SbRuO₃ (Pm3̄m) was studied in PBEsol (remark: doubtful), where its net magnetic moment equals 0.18 μB/atom.

Ni₉ZnGa₂ intermetallic (P4/mmm) was studied in MS1, where its net magnetic moment equals 0.29 μB/atom.

Within r²SCAN+rVV10, MnTe (manganese telluride) (R3̄m) is found to have a net magnetic moment of 0.00 μB/atom.

Within PBEsol, Mn₄Pd₃Ni intermetallic (I4/mmm) (lattice parameters set to Mn₄Co₃Ni values) is found to have a net magnetic moment of 2.03 μB/atom.

EuHgPb intermetallic (P6₃mc) was studied in r²SCAN, where its net magnetic moment equals 2.34 μB/atom.

Within TPSS, CrMnPd6 (P4/mmm) is found to have a net magnetic moment of 0.89 μB/atom.

Within PBEsol, SrCoGaO6 (P-31c) (remark: doubtful: two programs disagree under PBEsol) is found to have a net magnetic moment of 0.44 μB/atom.

Within r²SCAN, GaCoF₆ (gallium cobalt fluoride) (R3̄) is found to have a net magnetic moment of 0.50 μB/atom.

Within TASK, TlMnF₃ (thallium manganese fluoride) (Pm3̄m) is found to have a net magnetic moment of 0.00 μB/atom.

Within PBEsol, Ti5VAg8 (Cmmm) (+1.2% biaxial strain in the (001) plane) (remark: not the ground state) is found to have a net magnetic moment of 0.14 μB/atom.

Within OFR2, SnB₂VO₆ (R3̄) (-0.8% uniaxial strain parallel to [0001]) is found to have a net magnetic moment of 0.10 μB/atom.

Within HISS, MnIrPt6 (I4/mmm) (+2.4% biaxial strain in the (001) plane, other dimensions held) is found to have a net magnetic moment of 0.15 μB/atom.

RuF₂I₂ (Cmmm) was studied in MS-PBEl (remark: not the ground state), where its net magnetic moment equals 0.20 μB/atom.

MnNiZn₆ intermetallic (I4/mmm) (under 12 GPa) was studied in r²SCAN+rVV10, where its net magnetic moment equals 0.00 μB/atom.

Within HSE06, Ti₂ZrMoSe₈ (titanium zirconium molybdenum selenide) (C2/m) ((100) biaxial strain, ε = -1.5%) is found to have a net magnetic moment of 0.18 μB/atom.

Fe6SiC2F6 (P-31m) (on the lattice of Ti6SiC2F6) was studied in LDA, where its net magnetic moment equals 1.06 μB/atom.

Fe3B2 (P4/mbm) (at 6 GPa) was studied in PBEsol, where its net magnetic moment equals 0.97 μB/atom.

Na₂NiSnO₄ (sodium nickel tin oxide) (P2/m) (ferromagnetic alignment) was studied in PBEsol, where its net magnetic moment equals 0.25 μB/atom.

CrPd2O6 (C2/m) (spins alternating (001) planes) was studied in HSE06, where its net magnetic moment equals 0.00 μB/atom.

Within r²SCAN, UAu2 (Cmmm) is found to have a net magnetic moment of 0.00 μB/atom.

Within PBEsol, BaCaIr₂O₈ (barium calcium iridium oxide) (C2) is found to have a net magnetic moment of 0.17 μB/atom.

Experimentally, unstrained CoPt (L1_0, P4/mmm) has a saturation moment per atom of 0.95 μB (sample only partially ordered, neutron diffraction). CoPt (P-3m1) (+1% biaxial strain in the (0001) plane, other dimensions held) was studied in PBEsol, where its net magnetic moment equals 1.06 μB/atom.

Within r²SCAN, CoGa₂O₆ (cobalt gallium oxide) (Pnnm) (AFM, alternating (001) planes) is found to have a net magnetic moment of 0.00 μB/atom.

Mg₄MnCd₃S₄Te₄ (Cm) (+4.5% uniaxial strain parallel to [010]) was studied in LAK, where its net magnetic moment equals 0.31 μB/atom.

Ni₆Cu₂Zn intermetallic (Fmmm) was studied in r²SCAN, where its net magnetic moment equals 0.36 μB/atom.

Within r²SCAN+D3(BJ), V₂S₃Se (P3m1) is found to have a net magnetic moment of 0.32 μB/atom.

Within MS1, MoRuIrO₆ (molybdenum ruthenium iridium oxide) (P3m1) ((0001) biaxial strain, ε = -2.4%) is found to have a net magnetic moment of 0.22 μB/atom.

V2Cr3Ru (R-3m) (on the lattice of Ta2Cr3Ru) was studied in LDA, where its net magnetic moment equals 0.00 μB/atom.

Within HSE06, Sr₂CoB₂O₆ (C2/m) ((001) biaxial strain, ε = +3%) is found to have a net magnetic moment of 0.27 μB/atom.

Within HISS, Nb₂Mn₂FeAl intermetallic (Cmcm) is found to have a net magnetic moment of 1.05 μB/atom.

TiCo₆Pt₅ intermetallic (Cmmm) was studied in r²SCAN+rVV10 (remark: doubtful), where its net magnetic moment equals 0.96 μB/atom.

VO₂ (vanadium oxide) (Cmcm) (+2.25% equibiaxial strain in (001), other strain components zero) was studied in PBEsol, where its net magnetic moment equals 0.33 μB/atom.